Calculated properties

HSE06-D3(BJ)//r2SCAN+rVV10 with a ωB97M-V cluster correction gives the reaction Si-H* + AlMe3 → Si-AlMe2* + CH4 (ligand exchange on a hydrogen-ended surface) on 4H-SiC(0001) with every top-layer Si capped by one H (computational cell spanning 0.98 nm^2) (remark: not checked against measurements; on the hexagonally stacked one of this polytype's two terraces) an activation barrier (from the adsorbed state) of 1.92 eV, a transition-state energy (relative to the separated reactants) of 1.42 eV, a reverse barrier (from the adsorbed products) of 1.88 eV and an overall barrier (largest rise from any state to a later one, desorption included) of 1.92 eV.
RPBE//r2SCAN+rVV10 predicts that the reaction O-GaEt2* + H2O2 → O-GaEt(OEt)* + H2O (oxidant's insertion; following O-H* + GaEt3 → O-GaEt2* + C2H6; the grafted Ga is bonded to one O and one OH of the surface) on hydroxylated α-cristobalite SiO₂(101) (single silanols, 4.9 OH/nm²) (computational cell spanning 1.63 nm^2) (remark: not checked against measurements; a higher saddle may lie on the way; the saddle covers only a later part of the step) has an activation barrier (from the start of the path) of 0.58 eV, a transition-state energy (relative to the separated reactants) of -3.14 eV and an overall barrier (largest rise from any state to a later one, desorption included) of 0.58 eV.
rev-vdW-DF2//r2SCAN+rVV10 predicts that the reaction O-H* + SiH2Me2 → O-SiHMe2* + H2 (first ligand exchange) on hydroxylated monoclinic HfO₂ (1̄11) with terminal and bridging OH densities of 2.3 and 2.3 nm⁻² respectively (computational cell spanning 1.31 nm^2) (remark: r2SCAN+rVV10 missed its lab check on barriers; a higher saddle may lie on the way; other bonds change too) has an activation barrier (from the adsorbed state) of 0.82 eV, a transition-state energy (relative to the separated reactants) of 0.19 eV, a reverse barrier (from the adsorbed products) of 0.81 eV and an overall barrier (largest rise from any state to a later one, desorption included) of 0.82 eV.
RPBE//r2SCAN+rVV10 gives the etch step (*N)2(*NH)Si(NH2) + HF(g) + HF(g) → (*N)2SiF(NH2)···*NH2 + HF(g) (HF adding across the Si-N back bond (to *NH), with a second HF as the proton's relay) on NH₂/NH-terminated a-Si₃N₄ (4.3 NH₂ nm⁻², 4.3 NH nm⁻²) (the Si atom with initial neighbours N 1.71 Å, N 1.71 Å, N 1.81 Å, N 1.85 Å, 1.16 nm² slab cell) (remark: r2SCAN+rVV10 missed its lab check on barriers; a higher saddle may lie on the way; a proton is already shared or passed in the adsorbed state; its edge-sharing tetrahedra may be unusually reactive; one patch of a glass that a learned potential made; one site of one small amorphous model; other bonds change too; the saddle covers only a later part of the step; the surface is metastable, as it has a lower form) an activation barrier (from the adsorbed state) of 1.18 eV.
RPBE//r2SCAN+rVV10 gives the etch step (*Ge)2GeF2 + HF(g) + HF(g) → (*Ge)GeF3 + *GeH + HF(g) (HF breaking the Ge-Ge back bond, with a second HF as the proton's relay; once the site has reacted with 1 HF) on Ge(111) surface with each topmost Ge atom bonded to one H atom (lateral cell size: 1.25 nm²) (remark: r2SCAN+rVV10 missed its lab check on barriers; a lower path may exist) an activation barrier (from the adsorbed state) of 2.60 eV, a transition-state energy (relative to the separated reactants) of 2.20 eV and a reverse barrier (from the adsorbed products) of 2.05 eV.
HSE06-D3(BJ)//r2SCAN+rVV10 predicts that the reaction Si-H* + Ta(NMe2)5 → Si-Ta(NMe2)4* + HNMe2 (ligand exchange on a hydrogen-ended surface) on hydrogen-terminated Si(111) surface with one H atom bonded to each topmost Si (computational cell spanning 1.15 nm^2) (remark: not checked against measurements; a higher saddle may lie on the way) has an activation barrier (from the adsorbed state) of 1.07 eV, a transition-state energy (relative to the separated reactants) of 0.31 eV, a reverse barrier (largest rise from a minimum to a saddle) of 0.60 eV and an overall barrier (largest rise from any state to a later one, desorption included) of 1.07 eV.
r2SCAN+rVV10 gives the etch step CF3I(g) → CF3 (on 1 O) + I (on 1 Al), with the surface's O-Al and O-Al formed, and O-Al parted (CF3I breaking its C-I bond) on unpassivated surface of amorphous Al₂O₃ (lateral cell size: 1.11 nm²) (remark: not checked against measurements; one patch of a glass that a learned potential made) an activation barrier (from the adsorbed state) of 1.30 eV, a transition-state energy (relative to the separated reactants) of 0.72 eV and a reverse barrier of 2.58 eV.
rev-vdW-DF2//r2SCAN+rVV10 gives the reaction SiH3(NiPr2) → SiH3* + NiPr2* (dissociative adsorption) on bare TiO₂(101) in the anatase structure (computational cell spanning 1.16 nm^2) (remark: r2SCAN+rVV10 missed its lab check on barriers) an activation barrier (from the adsorbed state) of 0.68 eV, a transition-state energy (relative to the separated reactants) of -0.06 eV, a reverse barrier of 0.77 eV and an overall barrier (largest rise from any state to a later one) of 0.68 eV.
rev-vdW-DF2//r2SCAN+rVV10 predicts that the etch step *OH + *OH → *O + H2O(g) (H2O forming from OH and a neighbouring OH; once the site has reacted with 2 HCl) on adsorbate-free monoclinic ZrO₂(001) (lateral cell size: 1.07 nm²) (remark: not checked against measurements; the initial surface may have a lower form; the surface is metastable, as it has a lower form) has an activation barrier of 1.18 eV and an overall barrier (largest rise from any state to a later one, desorption included) of 1.65 eV.
r2SCAN+rVV10 gives the reaction Si-Si + HCl → Si-Cl + H-Si of one molecule with one Si-Si bond in hydrogenated a-Si containing 10 atomic percent hydrogen (represented by H₁₂Si₁₀₈) (attack on Si with 4 Si neighbours at one 2.33 Å bond chosen for a low-lying transition state, the departing Si having 4 Si neighbours at 89°, 111° and 134° to the bond) (remark: barely checked against measurements; a learned potential made the glass; other bonds change too; probably about 0.2 eV too low, to judge by coupled cluster on molecules) an activation barrier (from the molecule's lowest state beside the bond) of 0.60 eV.
rev-vdW-DF2//r2SCAN+rVV10 gives the etch step *RuO3 + *F → RuO3F(g) (the Ru is an adatom, and takes F from the terrace) on Ru(101̄0) with its terrace covered by 4.4 F per nm² (in-plane supercell area: 0.92 nm2) (remark: not checked against measurements; its electronic state is in doubt; r2SCAN+rVV10's magnetism here may be an artefact; the saddle may be that of another motion) an activation barrier of 0.18 eV and a reverse barrier (from the adsorbed products) of 0.41 eV.
HSE06-D3(BJ)//r2SCAN+rVV10 with a ωB97M-V cluster correction gives the etch step H2O2(g) → H2O (near the surface, with no covalent bond to it) + O (on its neighbour Si and a further Si), with the surface's Si-Si parted (the first reaction of H2O2 near the Ge-Si back bond of (*Si)2(*SiH)GeH) on Si₀.₅Ge₀.₅(100)-(2×1), with one H on each dimer atom (near the site: one Si atom starts bonded to Si at 2.35, Ge at 2.38, Ge at 2.40, Ge at 2.41 Å, 1.22 nm² cell) (remark: r2SCAN+rVV10 missed its lab check on barriers; another bond may react more easily; one random arrangement of the alloy) an activation barrier (from the adsorbed state) of 1.19 eV, a transition-state energy (relative to the separated reactants) of 0.93 eV, a reverse barrier of 6.13 eV and an overall barrier (largest rise from any state to a later one) of 1.19 eV.
HSE06-D3(BJ)//r2SCAN+rVV10 predicts that the reaction In(CH3)3(g) → In(CH3)2* + CH3* (dissociative adsorption) at the two atoms of one dimer (bare As and bare As) on pristine GaAs(001) c(4×4)β (the block's central dimer, A_cell = 1.28 nm²) (remark: r2SCAN+rVV10 missed its lab check on barriers) has an activation barrier (from the adsorbed state) of 1.14 eV, a transition-state energy (relative to the separated reactants) of 0.36 eV, a reverse barrier of 2.07 eV and an overall barrier (largest rise from any state to a later one) of 1.14 eV.
HSE06-D3(BJ)//r2SCAN+rVV10 gives the etch step *NH + HI(g) → I (on 1 Ga) + *NH-H (HI splitting its H-I bond) on F/H-terminated GaN(101̄0) (one F per surface Ga, one H per surface N) (lateral cell size: 0.99 nm²) (remark: not checked against measurements) an activation barrier (from the adsorbed state) of 2.07 eV, a transition-state energy (relative to the separated reactants) of 1.52 eV, a reverse barrier of 0.72 eV and an overall barrier (largest rise from any state to a later one) of 2.07 eV.
RPBE//r2SCAN+rVV10 gives the etch step (*N)(*O)2Si(NH2) + HCl(g) → (*N)(*O)SiCl(NH2) + *OH (HCl breaking the Si-O back bond) on amorphous Si2N2O with 1.7 NH2, 3.4 OH and 3.4 NH per nm² (at the Si that starts bonded to O at 1.63, O at 1.64, N at 1.71 and N at 1.72 Å, whose 1.63 Å bond breaks, 1.18 nm² cell) (remark: r2SCAN+rVV10 missed its lab check on barriers; a higher saddle may lie on the way; a proton is already shared or passed in the adsorbed state; its edge-sharing tetrahedra may be unusually reactive; one patch of a glass that a learned potential made; one site of one small amorphous model; the saddle covers only a later part of the step; the surface is metastable, as it has a lower form) an activation barrier (from the adsorbed state) of 1.33 eV.
HSE06-D3(BJ)//r2SCAN+rVV10 predicts that the reaction NH3 → NH2* + H* (dissociative adsorption) on bare β-Ga2O3(010) (1.37 nm² cell) (remark: r2SCAN+rVV10 missed its lab check on barriers) has an activation barrier (from the adsorbed state) of 0.71 eV, a transition-state energy (relative to the separated reactants) of -1.25 eV and a reverse barrier of 1.29 eV.
HSE06-D3(BJ)//r2SCAN+rVV10 predicts that the reaction CCl4(g) → CCl3* + Cl* (dissociative adsorption; CCl3 goes to the P atom and Cl to the In atom) at two bonded surface atoms (bare In and bare P) on clean (111)A surface of InP with 2×2 reconstruction (1.80 nm² simulation cell) (remark: r2SCAN+rVV10 missed its lab check on barriers) has an activation barrier (from the adsorbed state) of 0.83 eV, a transition-state energy (relative to the separated reactants) of 0.26 eV, a reverse barrier of 1.49 eV and an overall barrier (largest rise from any state to a later one) of 0.83 eV.
HSE06-D3(BJ)//r2SCAN+rVV10 gives the reaction Cl* + H* → HCl(g) (recombinative desorption) at the two atoms of one dimer (Ga-Cl and P-H) on otherwise clean GaP(001)-2×4 with mixed dimers (2.36 nm² cell) (remark: r2SCAN+rVV10 missed its lab check on barriers; no saddle was found) an activation barrier of 1.71 eV.